When a Zn atom (bonded to 3 O; to 4 O without the defect; 1.71 Å from the defect) at an O vacancy (charge 0; the missing O was bonded to 2 In and 2 Zn; nearest metals Zn at 1.7 Å, In at 2.1 Å, In at 2.1 Å, Zn at 2.7 Å and Zn at 3.3 Å) in amorphous In-Zn-O with In:Zn = 1:2 is calculated with HSE06 on r2SCAN geometries (remark: such values missed their lab check; a learned potential made the glass; it may ionize in a larger cell), the nuclear quadrupole coupling constant C_Q of ⁶⁷Zn is 19.4 MHz.